Calculated properties

crystal, symmetry, case, method, remark, result
C8H5ClN4, "P-1, No. 2", external pressure of 4.5 GPa, LDA, -, harmonic average of the effective mass of holes over crystal directions 1.910 m_e
LiAgB2S4, "I-4, No. 82", -, r²SCAN, -, harmonic average of the effective mass of holes over crystal directions 1.073 m_e
InAl2P2Sb, "Imm2, No. 44", -, GGA-PBEsol, -, harmonic average of the effective mass of holes over crystal directions 0.297 m_e
GeH3Cl, "Cmc21, No. 36", external pressure of 3 GPa, r2SCAN+D3(BJ), doubtful, harmonic average of the effective mass of holes over crystal directions 1.011 m_e
Li4Sr4As3P, Pm, at 2 GPa, r²SCAN, -, harmonic average of the effective mass of holes over crystal directions 0.354 m_e
Mg2SnO4, "C2/m, No. 12", -, TPSS, doubtful, harmonic average of the effective mass of holes over crystal directions 2.917 m_e
BiGa2AlN4, "Ama2, No. 40", -, GGA-PBEsol, doubtful: it relaxed to a cell whose proportions differ from the given one's by over 8%, harmonic average of the effective mass of holes over crystal directions 0.902 m_e; total-energy difference E − E(ordered I-4) 0.795 meV/atom
Na4SrTe2F2, "P4/mmm, No. 123", -, LDA, -, harmonic average of the effective mass of holes over crystal directions 0.974 m_e
Sr3TiGeO7, "I4mm, No. 107", -, GGA-PBEsol, -, harmonic average of the effective mass of holes over crystal directions 1.470 m_e
SrZrTeO6, "P312, No. 149", external pressure of 9 GPa, TPSS, doubtful, harmonic average of the effective mass of holes over crystal directions 7.038 m_e
wolframite InNbO4, -, -, vdW-DF2, doubtful, harmonic average of the effective mass of holes over crystal directions 2.041 m_e
Rb2KAg3Sb2, "R-3m, No. 166", -, r²SCAN, -, harmonic average of the effective mass of holes over crystal directions 0.742 m_e
Cs2Ca2AsSb, P4mm, -, HSE, doubtful, harmonic average of the effective mass of holes over crystal directions 1.372 m_e
fergusonite LaNbO4, -, "[100], [010] shear strain component = +2.25%", r2SCAN+D3(BJ)-ATM+SOC, -, harmonic average of the effective mass of holes over crystal directions 1.846 m_e
Cd2Pb8Se3STe6, "Pm, No. 6", -, GGA-PBEsol, "doubtful: the cells may differ in a second way, such as a distortion that only some of them made, so their differences needn't come from the stated change", harmonic average of the effective mass of holes over crystal directions 0.305 m_e
In7GaSe4S4, "P3m1, No. 156", "biaxial ε_∥ = -1.5%, (0001) plane", r2SCAN+D3(BJ), -, harmonic average of the effective mass of holes over crystal directions 0.375 m_e; strain energy 3.902 meV/atom; ⟨σ_∥⟩ (tension positive) -1.520 GPa
In2Ga5P7, "R3m, No. 160", +4.5% [0001] uniaxial strain, GGA-PBEsol, -, harmonic average of the effective mass of holes over crystal directions 0.226 m_e; strain energy 18.78 meV/atom; σ_uniaxial (tensile > 0) 6.236 GPa
YSc4GaN6, "P3m1, No. 156", -, r²SCAN, -, harmonic average of the effective mass of holes over crystal directions 0.614 m_e; Hill shear modulus 123.9 GPa; modulus of elasticity (Hill average) 309.4 GPa; elastic stiffness c11 395.2 GPa; elastic stiffness c12 125.6 GPa
γ-MgH2, Pbcn, -, PBEsol+SOC, -, harmonic average of the effective mass of holes over crystal directions 1.080 m_e
C5H5BO4, "P21/c, No. 14", "biaxial ε_∥ = -1.2%, (001) plane", r2SCAN+D3(BJ), -, harmonic average of the effective mass of holes over crystal directions 2.256 m_e
α-BiFeO3, -, "[0001], [11-20] shear strain component = +3.6%", r2SCAN+rVV10, doubtful, harmonic average of the effective mass of holes over crystal directions 1.710 m_e
C12H6S6, "C2/c, No. 15", lattice parameters set to C12H6Se6 values, r2SCAN+D3(BJ)-ATM+SOC, doubtful, harmonic average of the effective mass of holes over crystal directions 4.473 m_e
Mg2Sn2P3Sb, C2, -, r²SCAN, -, harmonic average of the effective mass of holes over crystal directions 0.249 m_e
Cd7ZnSeTe7, "R3m, No. 160", -, GGA-PBEsol, -, harmonic average of the effective mass of holes over crystal directions 0.149 m_e